- monoclinic Tl₂AlTeI₃ (No. 4): r2SCAN formation energy -0.69 eV per atom
- hexagonal YNi₃Ru₃P₄ (No. 187): r2SCAN net magnetic moment 0.00 μB per atom
- tetragonal NdRh₂Si₂ (No. 139): r2SCAN formation energy -1.16 eV per atom
- LuBiCl6 (R-3), (10-11) surface, against: GaAs: HSE06, with the vacuum from r²SCAN+rVV10 ionisation energy by HSE06 7.68 eV, electron affinity by HSE06 3.05 eV
- monoclinic CsAu₂Sn₂ (No. 12), (100) surface plane: r2SCAN work function 1.68 eV
- MoTe₂ containing 10^18.5 Nb atoms/cm³, grown at 650 °C and anion richness 0.3 (0 = anion-poor, 1 = anion-rich): r²SCAN (remark: in holes, at the solubility limit) log10 of the doping limit per cm³ 20.89
- hexagonal CsY₂Te₃ (No. 194): PBE density 5.27 g/cm³, cohesive energy 4.10 eV/atom, states at Fermi level 0.51 per eV per atom
- monoclinic Ba₂ThC₆ (No. 14): r²SCAN+rVV10 net magnetic moment 0.00 μB per atom
- monoclinic Ce(NH₂)N (No. 4), (201̄) surface plane: r²SCAN+rVV10 surface energy 0.61 J/m²
- tetragonal Lu₃BiV₄O₁₆ (No. 115): r2SCAN net magnetic moment 0.00 μB per atom
- LaLuGe (P4/nmm): r²SCAN+rVV10 formation energy -0.75 eV per atom
- NiZrTe (I4/mmm): r²SCAN+rVV10 density 7.11 g/cm³, energy above competing phases 351 meV/atom, cohesive energy 4.91 eV/atom, states at Fermi level 0.65 per eV per atom